Computed values

Sr2Ir3AuSb4 [P-4m2], 121Sb Mössbauer parameters
functional: r²SCAN
mean isomer shift δ with respect to InSb: 1.67 mm/s

BaAg2GaSn [P4/nmm]
functional: r²SCAN
reflectivity at 450 nm: 53 %
reflectivity at 550 nm: 58 %
reflectivity at 633 nm: 66 %
reflectivity at 650 nm: 66 %

Ir2Se3 [R-3c]
functional: r²SCAN
density of states effective mass for electrons: 2.0 mₑ
conduction-band effective DOS at 300 K: 7.3e+19 cm⁻³
energy separation to the next conduction band: 0.24 eV
effective hole mass: 0.65 mₑ
effective hole mass for density of states calculations: 0.90 mₑ
valence band effective density of states Nv at 300 K: 2.1e+19 cm⁻³

YFe2O4 [C2/m]
functional: r²SCAN+U
largest local spin moment inside an integration sphere: 3.62 μ_B